Within HSE06, tin sulfide (Sn<sub>4</sub>S<sub>5</sub>) (space group I4/m) is found to have a calculated band gap with spin-orbit coupling of 0.00 eV. FeIr4ZnGa2 (space group P4/mmm) was studied in r2SCAN, where its calculated band gap with spin-orbit coupling equals 0.00 eV. Within HSE06, Se5 Sn6 Te1 (space group C2/m) is found to have a calculated band gap with spin-orbit coupling of 0.14 eV. intermetallic ScIrIn (space group P-62m) was studied in r2SCAN, where its calculated band gap with spin-orbit coupling equals 0.00 eV. Within HSE06, C4 Cd3 Mg1 O12 (space group R-3) is found to have a calculated band gap with spin-orbit coupling of 5.02 eV. Within r2SCAN, Ca2HfNbN4 (space group P2/m) is found to have a calculated band gap with spin-orbit coupling of 0.00 eV. Nb3 Se2 Te6 W1 (space group Imm2) was studied in r2SCAN+rVV10, where its calculated band gap with spin-orbit coupling equals 0.00 eV. intermetallic Fe<sub>2</sub>Pt<sub>5</sub>Al (space group Pbam) was studied in r2SCAN, where its calculated band gap with spin-orbit coupling equals 0.00 eV. Sr3Mg2Au4 (space group C2/m) was studied in r2SCAN, where its calculated band gap with spin-orbit coupling equals 0.00 eV. Within r2SCAN, strontium gold germanide (SrAu<sub>4</sub>Ge<sub>3</sub>) (space group P4/mmm) is found to have a calculated band gap with spin-orbit coupling of 0.00 eV. intermetallic Au<sub>2</sub>Zn<sub>2</sub>Al (space group Pmmn) was studied in r2SCAN, where its calculated band gap with spin-orbit coupling equals 0.00 eV. Within r2SCAN+rVV10, Cd1 Po1 (space group F-43m) is found to have a calculated band gap with spin-orbit coupling of 0.00 eV. Within HSE06, strontium indium phosphide (SrInP) (space group P4/nmm) is found to have a calculated band gap with spin-orbit coupling of 0.00 eV. Within r2SCAN+rVV10, Ba6 Bi2 P1 Se1 (space group P2<sub>1</sub>/c) is found to have a calculated band gap with spin-orbit coupling of 0.00 eV. rubidium lanthanum scandium selenide (Rb<sub>4</sub>La<sub>3</sub>ScSe<sub>8</sub>) (space group R-3m) was studied in HSE06, where its calculated band gap with spin-orbit coupling equals 2.53 eV. intermetallic Cu<sub>2</sub>AuZn (space group I-4m2) was studied in r2SCAN, where its calculated band gap with spin-orbit coupling equals 0.00 eV. Within r2SCAN, Ba3 Cu1 O9 Te2 (space group P-3m1) is found to have a calculated band gap with spin-orbit coupling of 0.00 eV. Within HSE06, palladium bismuth telluride (Pd<sub>8</sub>Bi<sub>2</sub>Te) (space group C2/m) is found to have a calculated band gap with spin-orbit coupling of 0.00 eV. Within HSE06, gold tin antimonide (Au<sub>3</sub>Sn<sub>5</sub>Sb) (space group P2/m) is found to have a calculated band gap with spin-orbit coupling of 0.00 eV. Within HSE06, yttrium bismuth selenide (Y<sub>5</sub>BiSe<sub>4</sub>) (space group C2/m) is found to have a calculated band gap with spin-orbit coupling of 0.00 eV. Within HSE06, strontium calcium tin nitride (Sr<sub>5</sub>Ca<sub>2</sub>Sn<sub>3</sub>N<sub>2</sub>) (space group Cmmm) is found to have a calculated band gap with spin-orbit coupling of 0.00 eV. La1 Np1 O2 S1 (space group P3m1) was studied in r2SCAN, where its calculated band gap with spin-orbit coupling equals 0.69 eV. Al2 C1 Hf4 N1 (space group P-3m1) was studied in r2SCAN, where its calculated band gap with spin-orbit coupling equals 0.00 eV. intermetallic Ti<sub>4</sub>Ir<sub>3</sub>Zn (space group Fmmm) was studied in r2SCAN, where its calculated band gap with spin-orbit coupling equals 0.00 eV.